{"compound": "a free-standing (101) film of 8 cation layers cut from polar orthorhombic (Pca21) Hf0.5Zr0.5O2", "system": "polar axis c, Hf and Zr in alternate planes, with 1 H2O taken up on each face and 1 × (H⁺ taken off on the positive face and H⁺ added on the negative face) per 37 Å² cell", "method": "one-shot HSE06 on r2SCAN+rVV10 orbitals and geometries", "remark": "not checked against measurements; the bare film is only metastable", "total adsorption energy E_ads of H₂O per cell, referenced to the clean film (negative = exothermic) [eV]": -4.376}
{"compound": "unsupported (101) nanosheet comprising 8 cationic layers of orthorhombic Pca21-HfO₂", "system": "polar axis c, with 3 NH3 taken up on each face per 36 Å² cell", "method": "PBEsol on r2SCAN+rVV10 geometries", "remark": "not checked against measurements; includes the effect of the field from its faces' net charge; the bare film is only metastable; it may have no barrier to the lower form; only metastable", "mean NH₃ uptake energy per molecule, relative to the adsorbate-free film (negative if downhill) [eV]": -1.041}